Computed values

According to rev-vdW-DF2//r2SCAN+rVV10, the reaction CCTBA → Co2(CO)6* + C6H10* (CCTBA = dicobalt hexacarbonyl tert-butylacetylene) at a full inhibitor layer of aniline (bound by aniline → C6H6N* + ½ H2; 4.5 per nm²) on TiN (100), bare (1.78 nm² cell) (remark: not checked against measurements; a surface atom is drawn up, over an unknown barrier; from a constrained structure, not a true saddle; its electronic state is in doubt; the inhibitors move aside, over an unknown barrier) has an ETS relative to the separated reactants of 5.11 eV and an activation energy Ea referenced to the adsorbed state of 5.65 eV.

At the ωB97M-V//r2SCAN+rVV10 level, the reaction Hf(NMe2)4 → HfC8H24N4(H)* (in which the surface's O-H bond parts, with what it took from the surface in brackets; Hf(NMe2)4 = tetrakis(dimethylamido)hafnium) at a full inhibitor layer of butanoic acid (bound by nPrCOOH + OH* → C4H7O2* + H2O; 5.0 per nm²) on amorphous HfO2 with 6.7 OH per nm² (1.19 nm² cell) (remark: not checked against measurements; a higher saddle may lie on the way; a surface atom is drawn up, over an unknown barrier; an unconfirmed saddle; one patch of a glass that a learned potential made) shows an ETS relative to the separated reactants of 2.48 eV and an activation energy Ea referenced to the adsorbed state of 3.29 eV.

At the rev-vdW-DF2//r2SCAN+rVV10 level, the reaction [C2H5S]* + Hf(NMe2)4 → NMe2* + [C2H5S]Hf(NMe2)3 (Hf(NMe2)4 = tetrakis(dimethylamido)hafnium) at a full inhibitor layer of diethyl disulfide (bound by Et2S2 → 2 C2H5S*; 2.5 per nm²) on clean ruthenium (0001) surface (1.57 nm² cell) (remark: not checked against measurements; from a constrained structure, not a true saddle) shows an ETS relative to the separated reactants of 1.44 eV and an activation energy Ea referenced to the adsorbed state of 2.03 eV.

At the r2SCAN+rVV10 level, the reaction MoCl5 → MoCl5* (between the inhibitors) at a full inhibitor layer of butanethiol (bound by BuSH → C4H9S* + ½ H2; 5.9 per nm²), less one molecule per cell, on clean copper (100) surface (1.01 nm² cell) (remark: not checked against measurements; the inhibitors move aside, over an unknown barrier; the reference layer relaxed to a lower form; the top may be a constrained point on the way into the layer) shows an ETS relative to the separated reactants of -1.49 eV.

At the optB88-vdW//r2SCAN+rVV10 level, the reaction O-H* + RuO4 → O-RuO3(OH)* at a full inhibitor layer of (dimethylamino)dimethyl(octyl)silane (bound by SiMe2(nOct)(NMe2) + H* → SiC10H23* + C2H7N; 2.8 per nm²), less one molecule per cell, on amorphous SiO2 with 4.1×10¹⁴ OH/cm² (1.45 nm² cell) (remark: not checked against measurements; an unconfirmed saddle; one patch of a glass that a learned potential made; the reference layer relaxed to a lower form; the slab has a lower form) shows an ETS relative to the separated reactants of 0.76 eV, an activation energy Ea referenced to the adsorbed state of 1.33 eV and an inhibitor-induced shift in transition-state energy (inhibited minus uninhibited surface, each at its best site) of 0.23 eV.

According to r2SCAN+rVV10, the reaction HfCp2Cl2 → Hf(C5H5)2Cl* + Cl* (HfCp2Cl2 = dichlorobis(cyclopentadienyl)hafnium) at a full inhibitor layer of butanethiol (bound by BuSH → C4H9S* + ½ H2; 6.1 per nm²) on bare W(110) (1.48 nm² cell) (remark: not checked against measurements; a structure isn't fully relaxed; a surface atom is drawn up, over an unknown barrier; from a constrained structure, not a true saddle; its electronic state is in doubt) has an ETS relative to the separated reactants of 7.16 eV and an activation energy Ea referenced to the adsorbed state of 7.55 eV.

At the r2SCAN+rVV10 level, the reaction O-[C3H9Si]* + InCp → O-In* + [C3H9Si]C5H5 (InCp = (cyclopentadienyl)indium) at a full inhibitor layer of (dimethylamino)trimethylsilane (bound by SiMe3(NMe2) + H* → SiC3H9* + C2H7N; 2.7 per nm²) on amorphous Al2O3 with 7.2 OH per nm² (1.11 nm² cell) (remark: not checked against measurements; an unconfirmed saddle; one patch of a glass that a learned potential made; the slab has a lower form) shows an ETS relative to the separated reactants of 1.84 eV and an activation energy Ea referenced to the adsorbed state of 2.43 eV.

According to r2SCAN+rVV10, the reaction [C2H3O2]* + MoCp2H2 → H* + [C2H3O2]MoH(C5H5)2 (MoCp2H2 = bis(cyclopentadienyl)dihydridomolybdenum) at a full inhibitor layer of acetic acid (bound by AcOH + NH2* → C2H3O2* + NH3; 4.3 per nm²), less one molecule per cell, on a-Si3N4 with 4.3 NH2/nm² and 4.3 NH/nm² (1.16 nm² cell) (remark: not checked against measurements; a higher saddle may lie on the way; an unconfirmed saddle; its edge-sharing tetrahedra may be unusually reactive; one patch of a glass that a learned potential made; the slab has a lower form) has an ETS relative to the separated reactants of 2.26 eV and an activation energy Ea referenced to the adsorbed state of 3.13 eV.